Simulation summary

Within GGA-PBE, a (001) slab of face-centered cubic cobalt (14.1 Å slab) is found to have a mean distance to the nearest neighbour of 2.464 Å, a distance between the film's outermost nuclei of 12.22 Å and a shortest distance between two atoms of 2.440 Å. A slab model of the (110) surface of gallium(III) nitride (GaN) (approximately 8 Å thick, with In on the outermost Ga sites) was studied in LAK, where its ionization potential equals 4.84 eV. Ga5N2P2As in No. 160 was studied in GGA-PBE, where its density of states within about 0.4 eV of the Fermi level equals 0.070 states/eV per atom. Within LAK, a neutral interstitial C atom in TlMo3Te3 in No. 176 (28-atom simulation cell) is found to have a largest spin moment on one atom of 0.218 μB.